Task: estimate the RPBE//rev-vdW-DF2 result for acac* + O* → CH$_3$C(O)CHC(CH$_2$)O* + OH* on the Rh(211) surface (acac: acetylacetonate) (remark: a lower path, on which other bonds change too, may exist; the barrier may be too low, as DFT didn't follow the whole path).
Answer: activation energy relative to the separately adsorbed reactants 1.20 eV

Task: estimate the r²SCAN+rVV10 result for a surface Ga atom (bonded to 3 O, and to C of the adsorbate; 1.5 Å below the adsorbate-free surface's top heavy atom) beside reacted GaMe3 (split into C2H6Ga (on O) and CH3 (on Ga)) on bare non-crystalline InGaZnO$_4$ (areal coverage of 0.86 per square nanometer) (remark: one small patch, and a learned potential made the glass; other products may be lower).
Answer: min. Ga-O bond distance 1.84 Å, distance from Ga to its farthest bonded O neighbor 1.92 Å and gallium–carbon bond distance to the adsorbate 1.96 Å

Q: What does ωB97X-D3(BJ) give for gaseous AlH(NMe2)⁺ (singlet, cation of: (dimethylamido)hydridoaluminium)?
A: The ZPE correction is 2.438 eV.

Q: What does harmonic transition-state theory on rev-vdW-DF2 give for the reaction RuCp(CO)2* → Ru(CO)2* + (Cp)* on Ru(10-15) (remark: this method missed its lab check on barriers)?
A: The log10(k$_f$/s⁻¹) at 200 °C is 8.5, the log10(k$_f$/s⁻¹) at 300 °C is 9.2, the log10(k$_f$/s⁻¹) at 400 °C is 9.7 and the 300 °C reverse rate constant per site at unit coverages, log10(k/s⁻¹) is 6.9.

Task: estimate the HSE06 on r²SCAN geometries result for an O atom (neighbours Ga at 1.83 Å (which has 4 O), Zn at 1.93 Å (3 O), In at 2.07 Å (5 O); 3.49 Å from the defect) at an O vacancy holding one H (charge 0; as H on metal; the missing O was bonded to 1 In, 1 Ga and 2 Zn; nearest metals Zn at 1.7 Å, Zn at 1.9 Å, Ga at 2.2 Å, In at 2.3 Å and Zn at 2.8 Å) in amorphous oxide with a metal composition of In:Ga:Zn = 1:3:6 (remark: a learned potential made the glass; it may ionize in a larger cell; this form is never the stable one in HSE06).
Answer: atomic s spin population ρ$_s$ in the PAW sphere 0.003 electrons and p-electron spin moment of the atom within its PAW sphere 0.029 electrons

Q: What does ωB97M-V//ωB97X-D3(BJ) give for the gas-phase reaction Hf(CH3O)(MeCp)2(CH3) + cyclo[CH2SiH2CH2SiH2] → Hf(CH2SiH2CH2SiH2CH3)(CH3O)(MeCp)2 (second reactant: a molecular model of a carbosilane ring of two Si; surface modeled: a low-k organosilicate) (remark: not checked against measurements; another of the model's groups binds in the highest saddle, which may lie too low)?
A: The enthalpy barrier at 298 K with respect to the free reactants on the singlet potential energy surface is 170.1 kJ mol⁻¹.

Task: estimate the harmonic transition-state theory on RPBE//rev-vdW-DF2 result for H loss from cyclo[CH(CH$_2$CH$_3$)CH$_2$CH$_2$CH$_2$CH$_2$]* to the surface, giving cyclo[C(CH$_2$CH$_3$)CH$_2$CH$_2$CH$_2$CH$_2$]* + H*, on Ni(111) (remark: the reactant is unbound in this method, so this means little).
Answer: log10(k$_f$/s⁻¹) at 200 °C -1.1, log10(k$_f$/s⁻¹) at 300 °C 1.2 and log10(k$_f$/s⁻¹) at 400 °C 2.9

Task: estimate the transition-state theory on rev-vdW-DF2//r²SCAN+rVV10 result for a full inhibitor layer of trimethylamine (bound by NMe3 → NMe3*) on amorphous HfO2 with 6.7 OH per nm² (1.19 nm² cell, 1.7 molecules per nm²) (remark: r2SCAN+rVV10 missed its lab check on layers' densities and losses; one more molecule would fit; one patch of a glass that a learned potential made; this layer may not form).
Answer: log10(k$_{des}$/s⁻¹) for molecular desorption at 150 °C 12.3

Task: estimate the harmonic transition-state theory on RPBE//rev-vdW-DF2 result for dissociation of adsorbed Si$_3$H$_8$ into adsorbed SiH$_3$SiHSiH$_3$ and an adsorbed H atom on Si-terminated IrSi(011) (axes b < a < c) (remark: it probably has a faster way to split; no saddle was found on the path).
Answer: log₁₀ of the surface reaction probability per collision from the gas phase at 300 °C -7.6

Q: What does r²SCAN+rVV10 give for a short-circuited capacitor of tetragonal P4mm BaTiO$_3$(001) with Ni-terminated NiAl(001) electrodes (17-cation-layer film, TiO$_2$ termination, CsCl-structured NiAl strained to the film lattice, abrupt monodomain model) (remark: this method missed its lab check; carriers spilled into the film in r2SCAN+rVV10, so barriers and fields reflect a pinned band edge, not the interface; includes any change in the interface's bonding)?
A: The n-type SBH difference between polarization states (away from minus toward the electrode) is 0.37 eV, the Δφ$_{Bn}$ on switching P from pointing toward the electrode to pointing away from it, scaled to the thick-film limit is 0.48 eV and the effective charge-screening length l$_{eff}$ is 0.062 Å.

Task: estimate the HSE06 on r²SCAN geometries result for a Zn atom (bonded to 4 O; 2.64 Å from the defect) at interstitial H (charge +1; as a hydroxyl; nearest metals Ga at 2.4 Å, In at 2.6 Å, Zn at 2.6 Å, Ga at 2.8 Å and In at 3.1 Å) in amorphous oxide with a metal composition of In:Ga:Zn = 3:2:1 (remark: such values missed their lab check; a learned potential made the glass).
Answer: nuclear quadrupole coupling constant C_Q of ⁶⁷Zn 21.2 MHz

Q: What does LDA on r²SCAN+rVV10 geometries give for a wurtzite-phase GaN (0001) layer between two grounded Zr-terminated ZrB$_2$ (0001) contacts (8 cation layers thick, AlB$_2$-type ZrB$_2$ strained to match the film, abrupt interfaces, single domain) (remark: the same calculation in r2SCAN+rVV10 missed its lab check; carriers spilled into the film in r2SCAN+rVV10, so barriers and fields reflect a pinned band edge, not the interface; includes any change in the interface's bonding)?
A: The n-type SBH difference between polarization states (away from minus toward the electrode) is -1.39 eV.